DFT results

Within HSE06, Hf2Nb2WC5 (R3m, no. 160) (+1.6% equibiaxial strain in (0001)) is found to have a computed band gap Eg of 0.0 eV.

Within SevenNet-l3i5 (machine-learned potential), V6WCr (P4/mmm, no. 123) is found to have an elastic stiffness coefficient c44 of 35.90 GPa, a Hill-averaged Poisson ratio of 0.410, an aggregate compressional wave velocity VP of 5.532 km/s, an aggregate shear-wave velocity VS of 2.160 km/s and an elastic Debye temperature θD of 306.2 K.

Within r2SCAN, IrRh6Cd (P4/mmm) is found to have a formation energy from the elements of 0.0 eV per atom.

Ti2Pd2InSb (Ama2) (at 2.5 GPa) was studied in r2SCAN, where its volume per atom equals 19 Å³/atom.